First-principles data

crystal & symmetry & case & theory & formation enthalpy [eV per atom] \\
\hline
P3O2I7 & Pm & - & optB86b-vdW & -0.38 \\
K$_{4}$MnN$_{3}$ & P$\bar{1}$ & - & r²SCAN & -0.26 \\
NiMn$_{2}$(BO$_{3}$)$_{2}$ & Pnn2 & - & r2SCAN+U & -2.19 \\
YIrB & Pnma & - & r²SCAN & -0.72 \\
LiNi$_{3}$O$_{4}$ & Pm$\bar{3}$m & - & r²SCAN & -1.29 \\
Ba$_{4}$ZrTi$_{3}$O$_{12}$ & P4mm & - & r²SCAN & -3.45 \\
cubic RbCdF$_{3}$ & - & - & PBE0 & -2.57 \\
Ag$_{2}$HgS$_{2}$ & C2/m & - & r2SCAN+D4 & -0.17 \\
La$_{2}$Pt$_{3}$Si$_{5}$ & Ibam & - & r²SCAN & -1.06 \\
BC$_{3}$ & R$\bar{3}$m & - & r2SCAN+rVV10 & 0.20 \\
TiSi$_{2}$O$_{6}$ & I$\bar{4}$2d & - & r²SCAN & -3.05 \\
NaLiBaZnAs$_{2}$ & C2/m & spin-restricted & GGA-PBE & -0.69 \\